First-principles data

Within transition-state theory with Eckart tunneling on r²SCAN-D4//ωB97X-D3(BJ), the gas-phase protolysis SiH2I2 + CH3C(O)OH → SiHI2OC(CH3)(O) + H2 (remark: the same calculation in ωB97M-V missed its lab check on rates) is found to have a log10 of the bimolecular rate constant in cm³/(molecule·s) at 100 °C (high-pressure limit) of -22.4, a log10 of the bimolecular rate constant in cm³/(molecule·s) at 200 °C (high-pressure limit) of -21.0, a log10 of the bimolecular rate constant in cm³/(molecule·s) at 300 °C (high-pressure limit) of -20.0 and a log10 of the bimolecular rate constant in cm³/(molecule·s) at 400 °C (high-pressure limit) of -19.3.
Within transition-state theory with Eckart tunneling on ωB97M-V//ωB97X-D3(BJ), the gas-phase protolysis Ti(CH3CH(CH3)O)4 + N2H4 → Ti(CH3CH(CH3)O)3(NH2NH) + CH3CH(CH3)OH (remark: this method missed its lab check on rates) is found to have a log10 of the bimolecular rate constant in cm³/(molecule·s) at 100 °C (high-pressure limit) of -20.7, a log10 of the bimolecular rate constant in cm³/(molecule·s) at 200 °C (high-pressure limit) of -19.6, a log10 of the bimolecular rate constant in cm³/(molecule·s) at 300 °C (high-pressure limit) of -18.8 and a log10 of the bimolecular rate constant in cm³/(molecule·s) at 400 °C (high-pressure limit) of -18.2.
the gas-phase conversion of BCl2OH to BCl(OH)2 via protonolysis by H2O with release of HCl was studied in transition-state theory with Eckart tunneling on CCSD(T)//ωB97X-D3(BJ) (remark: the same calculation in ωB97M-V missed its lab check on rates), where its log10 of the bimolecular rate constant in cm³/(molecule·s) at 100 °C (high-pressure limit) equals -21.2, its log10 of the bimolecular rate constant in cm³/(molecule·s) at 200 °C (high-pressure limit) equals -19.6, its log10 of the bimolecular rate constant in cm³/(molecule·s) at 300 °C (high-pressure limit) equals -18.5 and its log10 of the bimolecular rate constant in cm³/(molecule·s) at 400 °C (high-pressure limit) equals -17.7.
Within transition-state theory with Eckart tunneling on ωB97M-V//ωB97X-D3(BJ), the exchange reaction BBr3(g) + SiH(CH3)3(g) → BHBr2(g) + SiBr(CH3)3(g) (remark: not checked against measurements) is found to have a log10 of the bimolecular rate constant in cm³/(molecule·s) at 100 °C (high-pressure limit) of -20.6, a log10 of the bimolecular rate constant in cm³/(molecule·s) at 200 °C (high-pressure limit) of -19.4, a log10 of the bimolecular rate constant in cm³/(molecule·s) at 300 °C (high-pressure limit) of -18.5 and a log10 of the bimolecular rate constant in cm³/(molecule·s) at 400 °C (high-pressure limit) of -17.9.
Within transition-state theory with Eckart tunneling on PW6B95-D3(BJ)//ωB97X-D3(BJ), the gas-phase conversion of B(CH3)3 to BBr(CH3)2 via protonolysis by HBr with release of CH4 (remark: the same calculation in ωB97M-V missed its lab check on rates) is found to have a log10 of the bimolecular rate constant in cm³/(molecule·s) at 100 °C (high-pressure limit) of -23.0, a log10 of the bimolecular rate constant in cm³/(molecule·s) at 200 °C (high-pressure limit) of -20.9, a log10 of the bimolecular rate constant in cm³/(molecule·s) at 300 °C (high-pressure limit) of -19.5 and a log10 of the bimolecular rate constant in cm³/(molecule·s) at 400 °C (high-pressure limit) of -18.5.
Within transition-state theory with Eckart tunneling on PW6B95-D3(BJ)//ωB97X-D3(BJ), the gas-phase protolysis RuClF4 + HCl → RuCl2F3 + HF (remark: the same calculation in ωB97M-V missed its lab check on rates; overstated, as the saddle lies below the reactants) is found to have a log10 of the bimolecular rate constant in cm³/(molecule·s) at 100 °C (high-pressure limit) of -9.8, a log10 of the bimolecular rate constant in cm³/(molecule·s) at 200 °C (high-pressure limit) of -10.3, a log10 of the bimolecular rate constant in cm³/(molecule·s) at 300 °C (high-pressure limit) of -10.8 and a log10 of the bimolecular rate constant in cm³/(molecule·s) at 400 °C (high-pressure limit) of -11.1.
the gas-phase ligand exchange Rh(Me-amd)(CO)2 + Al(CH3)3 → Rh(CH3)(CO)2 + Al(Me-amd)(CH3)2 (Me-amd: N,N'-dimethylacetamidinate) was studied in transition-state theory with Eckart tunneling on PW6B95-D3(BJ)//ωB97X-D3(BJ) (remark: not checked against measurements; one step's saddle wasn't found in DFT; overstated, as the saddle lies below the reactants; the pair may be trapped as a complex), where its log10 of the bimolecular rate constant in cm³/(molecule·s) at 100 °C (high-pressure limit) equals -9.9, its log10 of the bimolecular rate constant in cm³/(molecule·s) at 200 °C (high-pressure limit) equals -11.0, its log10 of the bimolecular rate constant in cm³/(molecule·s) at 300 °C (high-pressure limit) equals -11.8 and its log10 of the bimolecular rate constant in cm³/(molecule·s) at 400 °C (high-pressure limit) equals -12.3.
Within transition-state theory with Eckart tunneling on ωB97M-V//ωB97X-D3(BJ), the exchange reaction SiH2I2(g) + SiCl(CH3)3(g) → SiH2ClI(g) + SiI(CH3)3(g) (remark: not checked against measurements) is found to have a log10 of the bimolecular rate constant in cm³/(molecule·s) at 100 °C (high-pressure limit) of -38.1, a log10 of the bimolecular rate constant in cm³/(molecule·s) at 200 °C (high-pressure limit) of -33.2, a log10 of the bimolecular rate constant in cm³/(molecule·s) at 300 °C (high-pressure limit) of -30.0 and a log10 of the bimolecular rate constant in cm³/(molecule·s) at 400 °C (high-pressure limit) of -27.7.
Within transition-state theory with Eckart tunneling on r²SCAN-D4//ωB97X-D3(BJ), NbBr5 + SiH2Cl2 → Nb(SiHCl2)Br4 + HBr (silylation, gas phase) (remark: not checked against measurements) is found to have a log10 of the bimolecular rate constant in cm³/(molecule·s) at 100 °C (high-pressure limit) of -31.9, a log10 of the bimolecular rate constant in cm³/(molecule·s) at 200 °C (high-pressure limit) of -28.4, a log10 of the bimolecular rate constant in cm³/(molecule·s) at 300 °C (high-pressure limit) of -26.0 and a log10 of the bimolecular rate constant in cm³/(molecule·s) at 400 °C (high-pressure limit) of -24.4.
Within transition-state theory with Eckart tunneling on PW6B95-D3(BJ)//ωB97X-D3(BJ), the exchange reaction SiHCl(CH3)2(g) + SiH4(g) → SiH2ClCH3(g) + SiH3CH3(g) (remark: not checked against measurements) is found to have a log10 of the bimolecular rate constant in cm³/(molecule·s) at 100 °C (high-pressure limit) of -50.9, a log10 of the bimolecular rate constant in cm³/(molecule·s) at 200 °C (high-pressure limit) of -43.1, a log10 of the bimolecular rate constant in cm³/(molecule·s) at 300 °C (high-pressure limit) of -38.0 and a log10 of the bimolecular rate constant in cm³/(molecule·s) at 400 °C (high-pressure limit) of -34.4.
the gas-phase protolysis RhCl3 + HBr → RhBrCl2 + HCl was studied in transition-state theory with Eckart tunneling on PW6B95-D3(BJ)//ωB97X-D3(BJ) (remark: the same calculation in ωB97M-V missed its lab check on rates; a ground state's spin is unsure; overstated, as the saddle lies below the reactants), where its log10 of the bimolecular rate constant in cm³/(molecule·s) at 100 °C (high-pressure limit) equals -10.4, its log10 of the bimolecular rate constant in cm³/(molecule·s) at 200 °C (high-pressure limit) equals -10.9, its log10 of the bimolecular rate constant in cm³/(molecule·s) at 300 °C (high-pressure limit) equals -11.2 and its log10 of the bimolecular rate constant in cm³/(molecule·s) at 400 °C (high-pressure limit) equals -11.5.
the gas-phase conversion of NiCl2 to Ni(PH2)Cl via protonolysis by PH3 with release of HCl was studied in transition-state theory with Eckart tunneling on PW6B95-D3(BJ)//ωB97X-D3(BJ) (remark: the same calculation in ωB97M-V missed its lab check on rates), where its log10 of the bimolecular rate constant in cm³/(molecule·s) at 100 °C (high-pressure limit) equals -23.0, its log10 of the bimolecular rate constant in cm³/(molecule·s) at 200 °C (high-pressure limit) equals -20.7, its log10 of the bimolecular rate constant in cm³/(molecule·s) at 300 °C (high-pressure limit) equals -19.1 and its log10 of the bimolecular rate constant in cm³/(molecule·s) at 400 °C (high-pressure limit) equals -17.9.
Within transition-state theory with Eckart tunneling on ωB97M-V//ωB97X-D3(BJ), the gas-phase addition VOCl3 + Si2H6 → V(SiH3O)(SiH3)Cl3 (remark: not checked against measurements; may be far slower at low pressure) is found to have a log10 of the bimolecular rate constant in cm³/(molecule·s) at 100 °C (high-pressure limit) of -31.2, a log10 of the bimolecular rate constant in cm³/(molecule·s) at 200 °C (high-pressure limit) of -27.8, a log10 of the bimolecular rate constant in cm³/(molecule·s) at 300 °C (high-pressure limit) of -25.6 and a log10 of the bimolecular rate constant in cm³/(molecule·s) at 400 °C (high-pressure limit) of -24.0.
Within transition-state theory with Eckart tunneling on PBE0-D3(BJ)//ωB97X-D3(BJ), the exchange reaction Co(CH2CHCH2)(CO)3(g) + SiH(CH3)3(g) → CoH(CO)3(g) + Si(CH2CHCH2)(CH3)3(g) (remark: not checked against measurements) is found to have a log10 of the bimolecular rate constant in cm³/(molecule·s) at 100 °C (high-pressure limit) of -34.1, a log10 of the bimolecular rate constant in cm³/(molecule·s) at 200 °C (high-pressure limit) of -30.2, a log10 of the bimolecular rate constant in cm³/(molecule·s) at 300 °C (high-pressure limit) of -27.6 and a log10 of the bimolecular rate constant in cm³/(molecule·s) at 400 °C (high-pressure limit) of -25.7.
Within transition-state theory with Eckart tunneling on ωB97M-V//ωB97X-D3(BJ), the gas-phase conversion of SiHI2OH to SiI2(OH)2 via protonolysis by H2O with release of H2 (remark: this method missed its lab check on rates) is found to have a log10 of the bimolecular rate constant in cm³/(molecule·s) at 100 °C (high-pressure limit) of -31.6, a log10 of the bimolecular rate constant in cm³/(molecule·s) at 200 °C (high-pressure limit) of -28.0, a log10 of the bimolecular rate constant in cm³/(molecule·s) at 300 °C (high-pressure limit) of -25.6 and a log10 of the bimolecular rate constant in cm³/(molecule·s) at 400 °C (high-pressure limit) of -23.8.
Within transition-state theory with Eckart tunneling on ωB97M-V//ωB97X-D3(BJ), the gas-phase protolysis Pt(CH3)2(CO)2 + CH3CH2OH → Pt(CH3CH2O)(CH3)(CO)2 + CH4 (remark: this method missed its lab check on rates) is found to have a log10 of the bimolecular rate constant in cm³/(molecule·s) at 100 °C (high-pressure limit) of -37.8, a log10 of the bimolecular rate constant in cm³/(molecule·s) at 200 °C (high-pressure limit) of -33.2, a log10 of the bimolecular rate constant in cm³/(molecule·s) at 300 °C (high-pressure limit) of -30.1 and a log10 of the bimolecular rate constant in cm³/(molecule·s) at 400 °C (high-pressure limit) of -27.8.
the gas-phase oxidative addition IrH(CO)3 + HI → IrH2I(CO)3 was studied in transition-state theory with Eckart tunneling on PW6B95-D3(BJ)//ωB97X-D3(BJ) (remark: the same calculation in ωB97M-V missed its lab check on rates; overstated, as the saddle lies below the reactants; may be far slower at low pressure), where its log10 of the bimolecular rate constant in cm³/(molecule·s) at 100 °C (high-pressure limit) equals -10.6, its log10 of the bimolecular rate constant in cm³/(molecule·s) at 200 °C (high-pressure limit) equals -11.1, its log10 of the bimolecular rate constant in cm³/(molecule·s) at 300 °C (high-pressure limit) equals -11.5 and its log10 of the bimolecular rate constant in cm³/(molecule·s) at 400 °C (high-pressure limit) equals -11.7.
Within transition-state theory with Eckart tunneling on PBE0-D3(BJ)//ωB97X-D3(BJ), the gas-phase protolysis SiCl(CH3)3 + CH3CH2OH → Si(CH3)3(OCH2CH3) + HCl (remark: the same calculation in ωB97M-V missed its lab check on rates) is found to have a log10 of the bimolecular rate constant in cm³/(molecule·s) at 100 °C (high-pressure limit) of -28.3, a log10 of the bimolecular rate constant in cm³/(molecule·s) at 200 °C (high-pressure limit) of -25.6, a log10 of the bimolecular rate constant in cm³/(molecule·s) at 300 °C (high-pressure limit) of -23.8 and a log10 of the bimolecular rate constant in cm³/(molecule·s) at 400 °C (high-pressure limit) of -22.5.
the homogeneous gas reaction MoO2Cl2 + HBr → MoO(OH)BrCl2 (addition route) was studied in transition-state theory with Eckart tunneling on PBE0-D3(BJ)//ωB97X-D3(BJ) (remark: not checked against measurements; may be far slower at low pressure), where its log10 of the bimolecular rate constant in cm³/(molecule·s) at 100 °C (high-pressure limit) equals -20.1, its log10 of the bimolecular rate constant in cm³/(molecule·s) at 200 °C (high-pressure limit) equals -18.7, its log10 of the bimolecular rate constant in cm³/(molecule·s) at 300 °C (high-pressure limit) equals -17.8 and its log10 of the bimolecular rate constant in cm³/(molecule·s) at 400 °C (high-pressure limit) equals -17.1.
the gas-phase reaction SiI2(CH3)(N(CH3)2) + HI → SiI3N(CH3)2 + CH4 was studied in transition-state theory with Eckart tunneling on r²SCAN-D4//ωB97X-D3(BJ) (remark: the same calculation in ωB97M-V missed its lab check on rates), where its log10 of the bimolecular rate constant in cm³/(molecule·s) at 100 °C (high-pressure limit) equals -39.2, its log10 of the bimolecular rate constant in cm³/(molecule·s) at 200 °C (high-pressure limit) equals -33.9, its log10 of the bimolecular rate constant in cm³/(molecule·s) at 300 °C (high-pressure limit) equals -30.4 and its log10 of the bimolecular rate constant in cm³/(molecule·s) at 400 °C (high-pressure limit) equals -28.0.
Within transition-state theory with Eckart tunneling on PBE0-D3(BJ)//ωB97X-D3(BJ), the gas-phase conversion of WBr3F2 to WBr2F3 via protonolysis by HF with release of HBr (remark: the same calculation in ωB97M-V missed its lab check on rates; overstated, as the saddle lies below the reactants; strong spin-orbit coupling is left out) is found to have a log10 of the bimolecular rate constant in cm³/(molecule·s) at 100 °C (high-pressure limit) of -11.8, a log10 of the bimolecular rate constant in cm³/(molecule·s) at 200 °C (high-pressure limit) of -12.1, a log10 of the bimolecular rate constant in cm³/(molecule·s) at 300 °C (high-pressure limit) of -12.3 and a log10 of the bimolecular rate constant in cm³/(molecule·s) at 400 °C (high-pressure limit) of -12.4.
Within transition-state theory with Eckart tunneling on r²SCAN-D4//ωB97X-D3(BJ), the gas-phase protolysis Al(CH3)(OH)2 + H2O → Al(OH)3 + CH4 (remark: the same calculation in ωB97M-V missed its lab check on rates) is found to have a log10 of the bimolecular rate constant in cm³/(molecule·s) at 100 °C (high-pressure limit) of -11.1, a log10 of the bimolecular rate constant in cm³/(molecule·s) at 200 °C (high-pressure limit) of -11.6, a log10 of the bimolecular rate constant in cm³/(molecule·s) at 300 °C (high-pressure limit) of -11.9 and a log10 of the bimolecular rate constant in cm³/(molecule·s) at 400 °C (high-pressure limit) of -12.0.
the gas-phase abstraction pathway from Ta(CH3O)5 + CH3 to Ta(CH3O)4(HCHO) + CH4 was studied in transition-state theory with Eckart tunneling on r²SCAN-D4//ωB97X-D3(BJ) (remark: not checked against measurements), where its log10 of the bimolecular rate constant in cm³/(molecule·s) at 100 °C (high-pressure limit) equals -16.6, its log10 of the bimolecular rate constant in cm³/(molecule·s) at 200 °C (high-pressure limit) equals -16.1, its log10 of the bimolecular rate constant in cm³/(molecule·s) at 300 °C (high-pressure limit) equals -15.7 and its log10 of the bimolecular rate constant in cm³/(molecule·s) at 400 °C (high-pressure limit) equals -15.3.
Within transition-state theory with Eckart tunneling on CCSD(T)//ωB97X-D3(BJ), the gas-phase conversion of Ti(CH3)Cl3 to Ti(OOH)Cl3 via protonolysis by H2O2 with release of CH4 (remark: the same calculation in ωB97M-V missed its lab check on rates; its basis overbinds saddles with such heavy atoms, so the barrier is probably too low) is found to have a log10 of the bimolecular rate constant in cm³/(molecule·s) at 100 °C (high-pressure limit) of -18.9, a log10 of the bimolecular rate constant in cm³/(molecule·s) at 200 °C (high-pressure limit) of -18.1, a log10 of the bimolecular rate constant in cm³/(molecule·s) at 300 °C (high-pressure limit) of -17.6 and a log10 of the bimolecular rate constant in cm³/(molecule·s) at 400 °C (high-pressure limit) of -17.2.
the gas-phase ligand exchange Cu(P(CH3)3)(acac) + SiH3N(CH3)2 → Cu(N(CH3)2)(P(CH3)3) + SiH3OC(CH3)(CHC(CH3)(O)) (acac: acetylacetonate) was studied in transition-state theory with Eckart tunneling on ωB97M-V//ωB97X-D3(BJ) (remark: not checked against measurements; in ωB97M-V at 300 °C it's limited by the products' separation, so only an upper bound), where its log10 of the bimolecular rate constant in cm³/(molecule·s) at 100 °C (high-pressure limit) equals -26.1, its log10 of the bimolecular rate constant in cm³/(molecule·s) at 200 °C (high-pressure limit) equals -22.5, its log10 of the bimolecular rate constant in cm³/(molecule·s) at 300 °C (high-pressure limit) equals -20.3 and its log10 of the bimolecular rate constant in cm³/(molecule·s) at 400 °C (high-pressure limit) equals -19.3.
the gas-phase abstraction Cu(P(CH3)3)Cp + Cl → Cu(P(CH2)(CH3)2)Cp + HCl was studied in transition-state theory with Eckart tunneling on PW6B95-D3(BJ)//ωB97X-D3(BJ) (remark: not checked against measurements; overstated, as the saddle lies below the reactants; the pair may be trapped as a complex), where its log10 of the bimolecular rate constant in cm³/(molecule·s) at 100 °C (high-pressure limit) equals -9.4, its log10 of the bimolecular rate constant in cm³/(molecule·s) at 200 °C (high-pressure limit) equals -9.3, its log10 of the bimolecular rate constant in cm³/(molecule·s) at 300 °C (high-pressure limit) equals -9.3 and its log10 of the bimolecular rate constant in cm³/(molecule·s) at 400 °C (high-pressure limit) equals -9.3.
the gas-phase reaction Hf(CH3CH(CH3)O)4 + SiH3NHSiH3 → Hf(CH3CH(CH3)O)3(N(SiH3)2) + CH3CH(CH3)OH (second reactant: a molecular model of an imide bridge; surface modeled: silicon nitride) was studied in transition-state theory with Eckart tunneling on PBE0-D3(BJ)//ωB97X-D3(BJ) (remark: not checked against measurements; overstated, as the saddle lies below the reactants), where its log10 of the bimolecular rate constant in cm³/(molecule·s) at 100 °C (high-pressure limit) equals -17.6, its log10 of the bimolecular rate constant in cm³/(molecule·s) at 200 °C (high-pressure limit) equals -17.6, its log10 of the bimolecular rate constant in cm³/(molecule·s) at 300 °C (high-pressure limit) equals -17.5 and its log10 of the bimolecular rate constant in cm³/(molecule·s) at 400 °C (high-pressure limit) equals -17.5.
Within transition-state theory with Eckart tunneling on PW6B95-D3(BJ)//ωB97X-D3(BJ), the gas-phase ligand exchange TaCp(CO)4 + AlCl3 → TaCl(CO)4 + AlCpCl2 (remark: not checked against measurements) is found to have a log10 of the bimolecular rate constant in cm³/(molecule·s) at 100 °C (high-pressure limit) of -28.3, a log10 of the bimolecular rate constant in cm³/(molecule·s) at 200 °C (high-pressure limit) of -24.1, a log10 of the bimolecular rate constant in cm³/(molecule·s) at 300 °C (high-pressure limit) of -21.7 and a log10 of the bimolecular rate constant in cm³/(molecule·s) at 400 °C (high-pressure limit) of -20.6.
Within transition-state theory with Eckart tunneling on PBE0-D3(BJ)//ωB97X-D3(BJ), the gas-phase abstraction RhH(CO)4 + Cl → Rh(CO)4 + HCl (remark: not checked against measurements; in ωB97M-V at 300 °C it's limited by collisions, so only an upper bound; overstated, as the saddle lies below the reactants) is found to have a log10 of the bimolecular rate constant in cm³/(molecule·s) at 100 °C (high-pressure limit) of -9.4, a log10 of the bimolecular rate constant in cm³/(molecule·s) at 200 °C (high-pressure limit) of -9.3, a log10 of the bimolecular rate constant in cm³/(molecule·s) at 300 °C (high-pressure limit) of -9.3 and a log10 of the bimolecular rate constant in cm³/(molecule·s) at 400 °C (high-pressure limit) of -9.3.
Within transition-state theory with Eckart tunneling on PBE0-D3(BJ)//ωB97X-D3(BJ), the homogeneous gas reaction MoO2Cl2 + GeH4 → Mo(GeH3O)(OH)Cl2 (addition route) (remark: not checked against measurements; needs a change of spin, so may be far slower; may be far slower at low pressure; a path in another spin may be far faster) is found to have a log10 of the high-pressure rate constant k_∞ (cm³ molecule⁻¹ s⁻¹) on the singlet potential energy surface at T = 100 °C of -34.7, a log10 of the high-pressure rate constant k_∞ (cm³ molecule⁻¹ s⁻¹) on the singlet potential energy surface at T = 200 °C of -30.3, a log10 of the high-pressure rate constant k_∞ (cm³ molecule⁻¹ s⁻¹) on the singlet potential energy surface at T = 300 °C of -27.3 and a log10 of the high-pressure rate constant k_∞ (cm³ molecule⁻¹ s⁻¹) on the singlet potential energy surface at T = 400 °C of -25.2.
Within transition-state theory with Eckart tunneling on PW6B95-D3(BJ)//ωB97X-D3(BJ), the gas-phase protolysis Ir(OH)2F4 + H2O → Ir(OH)3F3 + HF (remark: the same calculation in ωB97M-V missed its lab check on rates; strong spin-orbit coupling is left out) is found to have a log10 of the bimolecular rate constant in cm³/(molecule·s) at 100 °C (high-pressure limit) of -33.4, a log10 of the bimolecular rate constant in cm³/(molecule·s) at 200 °C (high-pressure limit) of -29.0, a log10 of the bimolecular rate constant in cm³/(molecule·s) at 300 °C (high-pressure limit) of -26.1 and a log10 of the bimolecular rate constant in cm³/(molecule·s) at 400 °C (high-pressure limit) of -24.0.
Within transition-state theory with Eckart tunneling on r²SCAN-D4//ωB97X-D3(BJ), the gas-phase protolysis GeCl2I2 + HI → GeClI3 + HCl (remark: the same calculation in ωB97M-V missed its lab check on rates) is found to have a log10 of the bimolecular rate constant in cm³/(molecule·s) at 100 °C (high-pressure limit) of -30.1, a log10 of the bimolecular rate constant in cm³/(molecule·s) at 200 °C (high-pressure limit) of -26.7, a log10 of the bimolecular rate constant in cm³/(molecule·s) at 300 °C (high-pressure limit) of -24.4 and a log10 of the bimolecular rate constant in cm³/(molecule·s) at 400 °C (high-pressure limit) of -22.8.